First-principles data

Calculations on cubic ScAl3Ir4 (space group Im-3m, No. 229) with PBEsol yield a DOS near EF (about ±0.4 eV) of 0.238 states/eV per atom, a Voigt–Reuss–Hill shear modulus of 114.5 GPa, a Hill Young's modulus EH of 294.5 GPa, a highest Γ-point phonon frequency of the simulation cell of 351.8 1/cm, an E_mix (ref. ScIr and AlIr, both Pm-3m) of 2.111 meV/atom and a Poisson's ratio from the Hill-averaged bulk and shear moduli of 0.286.
With rMS-RPBEl, we obtain for rhombohedral In3Al4P4Sb3 (space group R3m, No. 160) a DOS near EF (about ±0.4 eV) of 0.107 states/eV per atom.